We ran r2SCAN on a Zn atom (bonded to 3 O and 1 H; to 4 O without the defect; 1.83 Å from the defect) at an O vacancy holding one H (charge +1; as H on metal; the missing O was bonded to 4 Zn; nearest metals Zn at 1.9 Å, Zn at 1.9 Å, Zn at 2.4 Å, Zn at 3.1 Å and Zn at 3.2 Å) in a-In-Zn-O (cation ratio In:Zn = 1:2) (remark: not checked against measurements; a learned potential made the glass; without the cell's charged background, about 0.2 eV higher per unit of positive charge; with the core hole its sign may differ) and found that its initial-state Zn 1s binding-energy shift (relative to its element's mean in the defect-free film) is 0.67 eV and its initial-state Zn 1s binding-energy shift (relative to the same atom without the defect) is 0.71 eV.